harmonic transition-state theory on rev-vdW-DF2 run on cleavage of adsorbed CHNH2 into adsorbed CNH2 and one H adatom on the Si-terminated (021) face of TiSi2 in the C49 structure (lattice constants ordered a < c < b) (remark: this method missed its lab check on barriers) finished: base-10 logarithm of the forward reaction rate constant in s⁻¹ at 200 °C = 5.6, base-10 logarithm of the forward reaction rate constant in s⁻¹ at 300 °C = 6.9, base-10 logarithm of the forward reaction rate constant in s⁻¹ at 400 °C = 7.8, log10 of the reverse rate constant in s⁻¹ at 300 °C, per site at unit coverages = 7.1
harmonic transition-state theory on RPBE//rev-vdW-DF2 run on the reaction CH3F* → CH3* + F* on Ni/Si-terminated NiSi(111) (remark: a structure isn't fully relaxed) finished: base-10 logarithm of the forward reaction rate constant in s⁻¹ at 200 °C = 6.9, base-10 logarithm of the forward reaction rate constant in s⁻¹ at 300 °C = 7.8, base-10 logarithm of the forward reaction rate constant in s⁻¹ at 400 °C = 8.4, log10 of the reverse rate constant in s⁻¹ at 300 °C, per site at unit coverages = -16.9, log10 of the reaction probability per incident gas molecule at 300 °C = -7.3
harmonic transition-state theory on optB88-vdW//rev-vdW-DF2 run on F-transfer step from adsorbed Al(CH3)2F to the Mo(111) surface, Al(CH3)2F* → Al(CH3)2* + F* (remark: the same calculation in rev-vdW-DF2 missed its lab check on barriers) finished: base-10 logarithm of the forward reaction rate constant in s⁻¹ at 200 °C = 4.9, base-10 logarithm of the forward reaction rate constant in s⁻¹ at 300 °C = 6.3, base-10 logarithm of the forward reaction rate constant in s⁻¹ at 400 °C = 7.3, log10 of the reverse rate constant in s⁻¹ at 300 °C, per site at unit coverages = 10.7, log10 of the reaction probability per incident gas molecule at 300 °C = 0.0
harmonic transition-state theory on optB88-vdW//rev-vdW-DF2 run on the reaction Ni(CH3NC(CH3)NCH2)(Me-amd)* → Ni(Me-amd)* + CH3NC(CH3)NCH2* on Al/Ni-terminated NiAl(110), Me-amd: N,N'-dimethylacetamidinate (remark: the same calculation in rev-vdW-DF2 missed its lab check on barriers) finished: base-10 logarithm of the forward reaction rate constant in s⁻¹ at 200 °C = 10.7, base-10 logarithm of the forward reaction rate constant in s⁻¹ at 300 °C = 11.2, base-10 logarithm of the forward reaction rate constant in s⁻¹ at 400 °C = 11.6, log10 of the reverse rate constant in s⁻¹ at 300 °C, per site at unit coverages = 8.5
harmonic transition-state theory on optB88-vdW//rev-vdW-DF2 run on COH_ads → CO_ads + H_ads on silicon-terminated Mo3Si(110) (remark: the same calculation in rev-vdW-DF2 missed its lab check on barriers) finished: base-10 logarithm of the forward reaction rate constant in s⁻¹ at 200 °C = 10.1, base-10 logarithm of the forward reaction rate constant in s⁻¹ at 300 °C = 10.6, base-10 logarithm of the forward reaction rate constant in s⁻¹ at 400 °C = 10.9, log10 of the reverse rate constant in s⁻¹ at 300 °C, per site at unit coverages = 0.0
harmonic transition-state theory on optB88-vdW//rev-vdW-DF2 run on elementary step CH3O* → HCHO* + H* on Si-terminated MoSi2(10-11) (hexagonal phase) (remark: the same calculation in rev-vdW-DF2 missed its lab check on barriers; the surface itself rearranges) finished: base-10 logarithm of the forward reaction rate constant in s⁻¹ at 200 °C = -3.3, base-10 logarithm of the forward reaction rate constant in s⁻¹ at 300 °C = -0.5, base-10 logarithm of the forward reaction rate constant in s⁻¹ at 400 °C = 1.4, log10 of the reverse rate constant in s⁻¹ at 300 °C, per site at unit coverages = 1.1
harmonic transition-state theory on RPBE//rev-vdW-DF2 run on the reaction Sc(Cp)* → Sc(cyclo[CCHCHCHCH])* + H* on Al/Sc-terminated Al3Sc(111) finished: base-10 logarithm of the forward reaction rate constant in s⁻¹ at 200 °C = -0.2, base-10 logarithm of the forward reaction rate constant in s⁻¹ at 300 °C = 2.0, base-10 logarithm of the forward reaction rate constant in s⁻¹ at 400 °C = 3.6, log10 of the reverse rate constant in s⁻¹ at 300 °C, per site at unit coverages = 6.2
harmonic transition-state theory on rev-vdW-DF2 run on the reaction SiIN(C(CH3)(NCH(CH3)2))(CH(CH3)2)* → SiN(C(CH3)(NCH(CH3)2))(CH(CH3)2)* + I* on Ni-terminated δ-Ni2Si(100) (axes b < a < c) (remark: this method missed its lab check on barriers; the barrier may be too low, as DFT didn't follow the whole path) finished: base-10 logarithm of the forward reaction rate constant in s⁻¹ at 200 °C = 11.9, base-10 logarithm of the forward reaction rate constant in s⁻¹ at 300 °C = 11.9, base-10 logarithm of the forward reaction rate constant in s⁻¹ at 400 °C = 12.0
harmonic transition-state theory on rev-vdW-DF2 run on decomposition of the BH adsorbate to B and H adatoms on tungsten (110) (remark: this method missed its lab check on barriers) finished: base-10 logarithm of the forward reaction rate constant in s⁻¹ at 200 °C = 7.6, base-10 logarithm of the forward reaction rate constant in s⁻¹ at 300 °C = 8.5, base-10 logarithm of the forward reaction rate constant in s⁻¹ at 400 °C = 9.1, log10 of the reverse rate constant in s⁻¹ at 300 °C, per site at unit coverages = 8.7
harmonic transition-state theory on optB88-vdW//rev-vdW-DF2 run on the reaction CH3C(CH)O* → CH3C(C)O* + H* on Rh(111) (remark: the same calculation in rev-vdW-DF2 missed its lab check on barriers) finished: base-10 logarithm of the forward reaction rate constant in s⁻¹ at 200 °C = 7.2, base-10 logarithm of the forward reaction rate constant in s⁻¹ at 300 °C = 8.2, base-10 logarithm of the forward reaction rate constant in s⁻¹ at 400 °C = 9.0, log10 of the reverse rate constant in s⁻¹ at 300 °C, per site at unit coverages = 8.3
harmonic transition-state theory on optB88-vdW//rev-vdW-DF2 run on the reaction CH3C(N)NC(CH2)CHO* → CH3C(N)NC(CH2)CO* + H* on Cu(111) (remark: the same calculation in rev-vdW-DF2 missed its lab check on barriers) finished: base-10 logarithm of the forward reaction rate constant in s⁻¹ at 200 °C = 3.1, base-10 logarithm of the forward reaction rate constant in s⁻¹ at 300 °C = 5.0, base-10 logarithm of the forward reaction rate constant in s⁻¹ at 400 °C = 6.2, log10 of the reverse rate constant in s⁻¹ at 300 °C, per site at unit coverages = 8.5
harmonic transition-state theory on optB88-vdW//rev-vdW-DF2 run on the reaction Ir(MeCp)(chd)* + O* → Ir(MeCp)* + cyclo[CH(O)CHCH2CH2CHCH]* on Ir(211), chd: 1,3-cyclohexadiene (remark: the same calculation in rev-vdW-DF2 missed its lab check on barriers; a much lower path may exist; only an estimate, as no saddle converged) finished: log10 k_fwd (s⁻¹ per site, unit coverages) at 200 °C = -16.3, log10 k_fwd (s⁻¹ per site, unit coverages) at 300 °C = -11.1, log10 k_fwd (s⁻¹ per site, unit coverages) at 400 °C = -7.5, log10 of the reverse rate constant in s⁻¹ at 300 °C, per site at unit coverages = -10.6
harmonic transition-state theory on rev-vdW-DF2 run on COH(ads) → OH(ads) + C(ads) on Ru(0001) (remark: this method missed its lab check on barriers) finished: base-10 logarithm of the forward reaction rate constant in s⁻¹ at 200 °C = 0.5, base-10 logarithm of the forward reaction rate constant in s⁻¹ at 300 °C = 2.5, base-10 logarithm of the forward reaction rate constant in s⁻¹ at 400 °C = 4.0, log10 of the reverse rate constant in s⁻¹ at 300 °C, per site at unit coverages = 0.6
harmonic transition-state theory on rev-vdW-DF2 run on dissociation of SiIN(C(CH3)(NCH3))(CH3)* into Me-amd* and SiI* on Si-terminated NiSi2(111), Me-amd: N,N'-dimethylacetamidinate (remark: this method missed its lab check on barriers; a lower path, on which other bonds change too, may exist) finished: base-10 logarithm of the forward reaction rate constant in s⁻¹ at 200 °C = 4.2, base-10 logarithm of the forward reaction rate constant in s⁻¹ at 300 °C = 5.7, base-10 logarithm of the forward reaction rate constant in s⁻¹ at 400 °C = 6.9, log10 of the reverse rate constant in s⁻¹ at 300 °C, per site at unit coverages = 5.2
harmonic transition-state theory on optB88-vdW//rev-vdW-DF2 run on SiH2Br* → SiHBr* + H* on the Si-terminated tetragonal WSi2(112) surface (remark: the same calculation in rev-vdW-DF2 missed its lab check on barriers; the surface itself rearranges) finished: base-10 logarithm of the forward reaction rate constant in s⁻¹ at 200 °C = 6.6, base-10 logarithm of the forward reaction rate constant in s⁻¹ at 300 °C = 7.5, base-10 logarithm of the forward reaction rate constant in s⁻¹ at 400 °C = 8.2, log10 of the reverse rate constant in s⁻¹ at 300 °C, per site at unit coverages = 4.9
harmonic transition-state theory on optB88-vdW//rev-vdW-DF2 run on the reaction Ta(NH)Br5* → Ta(HBr)NBr4* on N-terminated ε-TaN(10-11) (remark: the same calculation in rev-vdW-DF2 missed its lab check on barriers; only an estimate, as no saddle converged) finished: base-10 logarithm of the forward reaction rate constant in s⁻¹ at 200 °C = 3.3, base-10 logarithm of the forward reaction rate constant in s⁻¹ at 300 °C = 5.3, base-10 logarithm of the forward reaction rate constant in s⁻¹ at 400 °C = 6.7, log10(k_rev/s⁻¹) at 300 °C = 11.3